Simulation summary

* intermetallic Ni$_{7}$PtCu in Fmm2: r2SCAN D(E) averaged from about 0.4 eV below to about 0.4 eV above E$_{F}$ 1.153 states/eV per atom, DOS spin polarization near E$_{F}$ -73.32 %, highest spin moment of any atom 0.765 μB, mixing energy relative to Ni$_{8}$Cu and Pt$_{8}$Cu in the I4/mmm structure -28.43 meV per atom
* Ta2AuAl in Immm, Cu substituting for Au, 1 in 9: r2SCAN D(E) averaged from about 0.4 eV below to about 0.4 eV above E$_{F}$ 0.551 states/eV per atom
* Cu11Al in P-62m: HSEsol D(E) averaged from about 0.4 eV below to about 0.4 eV above E$_{F}$ 0.231 states/eV per atom
* lacunar spinel Mo$_{4}$AlS$_{8}$ in F$\bar{4}$3m, point defect In$_{Mo}$, substituted fraction x = 1/8: PBEsol D(E) averaged from about 0.4 eV below to about 0.4 eV above E$_{F}$ 0.309 states/eV per atom, total spin magnetic moment of the cell 0.000 μB, highest spin moment of any atom 0.000 μB
* Hf5Te8 in C2/m, neutral B interstitial, 26-atom cell: OFR2 D(E) averaged from about 0.4 eV below to about 0.4 eV above E$_{F}$ 0.466 states/eV per atom
* intermetallic SrIr$_{4}$Zn$_{8}$ in C2/m: MS-PBEl D(E) averaged from about 0.4 eV below to about 0.4 eV above E$_{F}$ 0.410 states/eV per atom
* cesium uranium gold telluride (CsUAuTe$_{3}$) in Cmcm: PBEsol+SOC D(E) averaged from about 0.4 eV below to about 0.4 eV above E$_{F}$ 0.912 states/eV per atom, highest spin moment of any atom 1.735 μB, maximum magnitude of the site-projected orbital moment 2.566 μB
* intermetallic MgPt$_{2}$In in I4/mmm, neutral point defect Pt$_{Mg}$, 32-site supercell: PBEsol D(E) averaged from about 0.4 eV below to about 0.4 eV above E$_{F}$ 0.267 states/eV per atom
* SrSi6 in Cmcm, Ni substituting for Si (site 2 of 3), 1 in 36: r2SCAN D(E) averaged from about 0.4 eV below to about 0.4 eV above E$_{F}$ 0.279 states/eV per atom
* MgZrRh in Pnma, Ir substituting for Rh, 1 in 8: HSE06 D(E) averaged from about 0.4 eV below to about 0.4 eV above E$_{F}$ 0.485 states/eV per atom
* CsCl-type CaPd in Pm-3m, neutral Ca vacancy, 32-atom cell: PBEsol D(E) averaged from about 0.4 eV below to about 0.4 eV above E$_{F}$ 0.405 states/eV per atom
* Mg$_{2}$Sc$_{2}$CoPd$_{7}$Ga$_{4}$ in C2, intermediate pair: r2SCAN D(E) averaged from about 0.4 eV below to about 0.4 eV above E$_{F}$ 0.431 states/eV per atom, DOS spin polarization near E$_{F}$ -5.77 %, total spin magnetic moment of the cell 3.5 μB, highest spin moment of any atom 1.668 μB, pair interaction energy (negative = attractive) 0.033 eV
* intermetallic Ti$_{3}$CuGa$_{3}$ in C2/m: HSE06 D(E) averaged from about 0.4 eV below to about 0.4 eV above E$_{F}$ 0.477 states/eV per atom
* Mg2CrMn3S8 in R-3m: LDA D(E) averaged from about 0.4 eV below to about 0.4 eV above E$_{F}$ 0.661 states/eV per atom, DOS spin polarization near E$_{F}$ 30.52 %, highest spin moment of any atom 4.034 μB
* barium scandium tin oxide (Ba$_{3}$ScSn$_{2}$O$_{9}$) in P$\bar{3}$m1, point defect F$_{O}$ (next to 2 Sn), substituted fraction x = 1/18: HSE06 D(E) averaged from about 0.4 eV below to about 0.4 eV above E$_{F}$ 0.415 states/eV per atom
* rubidium arsenide (Rb$_{3}$As$_{2}$) in C2/c, neutral point defect H$_{i}$, 30-site supercell: HSE06 D(E) averaged from about 0.4 eV below to about 0.4 eV above E$_{F}$ 0.663 states/eV per atom
* intermetallic MgPd$_{4}$Zn$_{2}$Ga in P4/mmm, neutral point defect Ga$_{Zn}$ (next to 4 Mg and 8 Pd), 32-site supercell: vdW-DF-C09 D(E) averaged from about 0.4 eV below to about 0.4 eV above E$_{F}$ 0.320 states/eV per atom
* Rb2WF4Cl2 in C2/m: r²SCAN+D3(BJ) D(E) averaged from about 0.4 eV below to about 0.4 eV above E$_{F}$ 0.636 states/eV per atom
* intermetallic Zr$_{4}$Zn$_{2}$In$_{5}$ in P2/m, point defect Hg$_{Zn}$, Hg doping level: 25%: PBEsol D(E) averaged from about 0.4 eV below to about 0.4 eV above E$_{F}$ 0.498 states/eV per atom
* intermetallic Rh$_{7}$Co in Fm$\bar{3}$m, point defect Ag$_{Rh}$ (next to 12 Rh), substituted fraction x = 1/28: PBEsol (remark: not the ground state) D(E) averaged from about 0.4 eV below to about 0.4 eV above E$_{F}$ 1.371 states/eV per atom, DOS spin polarization near E$_{F}$ 0.42 %, highest spin moment of any atom 1.945 μB
* hafnium manganese germanide (Hf$_{2}$Mn$_{3}$Ge) in R$\bar{3}$m, neutral point defect Vac$_{Mn}$, 24-site supercell: PBEsol D(E) averaged from about 0.4 eV below to about 0.4 eV above E$_{F}$ 1.111 states/eV per atom
* intermetallic Nb$_{2}$W$_{6}$Mo$_{3}$ in C2/m: LDA D(E) averaged from about 0.4 eV below to about 0.4 eV above E$_{F}$ 0.510 states/eV per atom
* V5P3 in P63/mcm: HSE03+SOC D(E) averaged from about 0.4 eV below to about 0.4 eV above E$_{F}$ 0.643 states/eV per atom
* rubidium platinum oxide (Rb$_{3}$PtO$_{4}$) in I4/mmm, neutral point defect Vac$_{Rb}$ (8-fold site), 32-site supercell: EV93 D(E) averaged from about 0.4 eV below to about 0.4 eV above E$_{F}$ 0.991 states/eV per atom
* zirconium palladium nickel arsenide (Zr$_{3}$Pd$_{3}$NiAs$_{4}$) in Pm: HISS D(E) averaged from about 0.4 eV below to about 0.4 eV above E$_{F}$ 0.144 states/eV per atom
* intermetallic TiAg$_{2}$Cu$_{3}$Al$_{4}$ in Cm: PBEsol D(E) averaged from about 0.4 eV below to about 0.4 eV above E$_{F}$ 0.514 states/eV per atom
* intermetallic CaSc$_{2}$Zn$_{9}$ in C2/m: HSE06 D(E) averaged from about 0.4 eV below to about 0.4 eV above E$_{F}$ 0.428 states/eV per atom
* Ta$_{4}$WC$_{2}$N$_{3}$ in Cm: r²SCAN+SOC D(E) averaged from about 0.4 eV below to about 0.4 eV above E$_{F}$ 0.320 states/eV per atom
* calcium zirconium tantalum nitride (Ca$_{4}$Zr$_{3}$TaN$_{8}$) in R$\bar{3}$m: r²SCAN+D3(BJ) D(E) averaged from about 0.4 eV below to about 0.4 eV above E$_{F}$ 0.128 states/eV per atom
* YAuIn in P31m, neutral Y vacancy, 27-atom cell: r2SCAN D(E) averaged from about 0.4 eV below to about 0.4 eV above E$_{F}$ 0.466 states/eV per atom
* titanium molybdenum chromium nitride (TiMo$_{2}$CrN$_{4}$) in Cm, point defect C$_{N}$ (next to 3 Cr and 3 Ti), substituted fraction x = 1/16: PBEsol (remark: doubtful: the cells may differ in a second way, such as a distortion that only some of them made, so their differences needn't come from the stated change) D(E) averaged from about 0.4 eV below to about 0.4 eV above E$_{F}$ 0.493 states/eV per atom, DOS spin polarization near E$_{F}$ -1.31 %, total spin magnetic moment of the cell 0.336 μB, highest spin moment of any atom 1.342 μB
* yttrium platinum silicide (YPtSi) in Pnma, neutral point defect Y$_{i}$, 24-site supercell: TPSS D(E) averaged from about 0.4 eV below to about 0.4 eV above E$_{F}$ 0.412 states/eV per atom